{"compound": "N vacancy with added 2 H near the interface of SiO2 on GaN(1-100)", "system": "0.5 Å into the GaN from interface 1", "method": "TASK", "remark": "one site in one model; shallow levels aren't counted; the passivant doesn't stay bonded at the defect; the defect moves or rebonds away from this site; includes a wider rearrangement of the stack", "stable charge with the Fermi level at the VBM of GaN [e]": 3}
{"compound": "Ru", "space_group": "P63/mmc", "system": "interstitial O, most stable site, O next to 4 Ru", "method": "DFT (r2SCAN)", "shortest O-Ru distance [Å]": 1.88, "distance of O from the nearest ideal Ru site [Å]": 1.49}
{"compound": "HMe-amd adsorbed on Co(0001)", "system": "HMe-amd: N,N'-dimethylacetamidine", "method": "optB88-vdW//rev-vdW-DF2", "remark": "the same calculation in rev-vdW-DF2 missed its lab check", "adsorption energy (negative if bound) [eV]": -1.52, "formation energy (against CH4(g), NH3(g) and H2(g)) [eV]": 2.97}
{"compound": "an isolated pair of neutral Mg and Tc atoms", "system": "lowest electronic state found", "method": "scalar-relativistic r²SCAN", "energy of the next electron configuration found above the lowest (2.2 Å apart) [eV]": 0.07, "energy of the next electron configuration found above the lowest (2.4 Å apart) [eV]": 0.37}
{"compound": "the gas-phase reaction SnH3(NEtMe) → SnH4 + MeN=CHMe", "method": "transition-state theory on ωB97M(2)//PBE0-D3(BJ)", "remark": "not checked against measurements", "log10 of the high-pressure rate constant in s⁻¹ (200 °C)": -15.4, "log10 of the high-pressure rate constant in s⁻¹ (300 °C)": -10.4, "log10 of the high-pressure rate constant in s⁻¹ (400 °C)": -6.9}
{"compound": "Mo(CH3)Br3 on Mo(110)", "method": "rev-vdW-DF2", "remark": "some starts fell apart, so it may be short-lived", "shortest bond from adsorbate Mo to surface Mo [Å]": 2.55, "shortest bond from adsorbate Br to surface Mo [Å]": 2.70, "shortest bond from adsorbate C to surface Mo [Å]": 2.46, "shortest bond from adsorbate H to surface Mo [Å]": 2.15, "longest Mo-Br bond length within the adsorbate [Å]": 2.85, "Mo-C bond length within the adsorbate [Å]": 2.18}
{"compound": "a-InGaZnO4 (cooling rate 270 K/ps)", "system": "O atom (neighbours Zn at 1.92 Å (which has 4 O), Zn at 2.03 Å (4 O), In at 2.09 Å (6 O), In at 2.28 Å (6 O); 1.77 Å from the defect) at an O vacancy (charge +2; the missing O was bonded to 1 In, 1 Ga and 2 Zn; nearest metals Zn at 1.6 Å, In at 2.3 Å, Zn at 2.3 Å, Ga at 2.7 Å and In at 3.4 Å)", "method": "LAK on r²SCAN geometries", "remark": "such values missed their lab check; a learned potential made the glass; the sign means little, as η is near 1", "quadrupole coupling C_Q of ¹⁷O [MHz]": 1.84, "field-gradient asymmetry η": 0.85}
{"compound": "NaTl-type LiCd", "space_group": "Fd-3m", "system": "r2SCAN structure", "method": "LAK", "product ρλ of resistivity and mean free path (constant mean free path) [×10⁻¹⁶ Ω m²]": 10.0}
{"compound": "LaSi2", "space_group": "I41/amd", "system": "Si vacancy", "method": "RPBE + dilute-defect thermodynamics", "remark": "the same calculation in r2SCAN missed its lab check on diffusion in compounds", "effective (Arrhenius) formation energy at 300 °C (stoichiometric crystal) [eV]": 0.72, "effective (Arrhenius) formation energy at 300 °C (0.2 at.% excess La) [eV]": 0.00, "effective (Arrhenius) formation energy at 300 °C (0.2 at.% excess Si) [eV]": 1.11}
{"compound": "elementary step CCCHCO* + * → CCHCC* + O* on Cu(111)", "method": "r²SCAN+rVV10//rev-vdW-DF2", "remark": "the same calculation in rev-vdW-DF2 missed its lab check", "activation barrier from the adsorbed reactant [eV]": 1.96}
{"compound": "Zr5Sb3As", "space_group": "P63/mcm", "system": "r2SCAN structure", "method": "hybrid DFT (HSE06)", "ballistic conductance per area (across the (0001) plane) [×10¹⁵ S/m²]": 0.479, "ballistic conductance per area (across the (10-10) plane) [×10¹⁵ S/m²]": 0.368, "ballistic conductance per area (across the (11-20) plane) [×10¹⁵ S/m²]": 0.373, "ballistic conductance per area (across the (10-11) plane) [×10¹⁵ S/m²]": 0.452}
{"compound": "bare Ge(100) p(2×2) surface with tilted dimers", "system": "Cl atom (bonded to Ge of the surface) of the adsorbed product of the step MoO2Cl2 → MoO2Cl* + Cl*, coverage 0.78 per nm²", "method": "r²SCAN+rVV10", "remark": "the product may have lower forms", "bond length Cl-Ge (to the surface) [Å]": 2.19, "height above the adsorbate-free surface's top heavy atom [Å]": 1.6}